Computed values

As on Ga's site with added H near the interface of Al2O3 on As-terminated In0.5Ga0.5As(001), 5.5 Å into the In0.5Ga0.5As from interface 1, the upper As-terminated (001) face of In0.5Ga0.5As against Al2O3; HISS (remark: one site in one model; a metastable level in HSE06; the same calculation in HSE06 missed its lab check); defect transition level (0/-1) above EV of In₀.₅Ga₀.₅As: 0.80 eV
As vacancy near the interface of In₀.₅Al₀.₅As strained in-plane to the In₀.₅Ga₀.₅As(001) lattice, 8.1 Å into the In0.5Al0.5As from interface 2, at a site bonded to 2 Al + 2 In; DFT-HSE06 (remark: one site in one model; one charge is only metastable; the defect moves or rebonds away from this site; includes a wider rearrangement of the stack; not converged with the cell's size; this method missed its lab check); defect transition level (-2/-3) above EV of In₀.₅Ga₀.₅As: 1.10 eV; trap level (-2/-3) below EC of In₀.₅Ga₀.₅As: -0.59 eV; defect transition level (-2/-3) above EV of In₀.₅Al₀.₅As: 1.33 eV; trap level (-2/-3) below EC of In₀.₅Al₀.₅As: 0.01 eV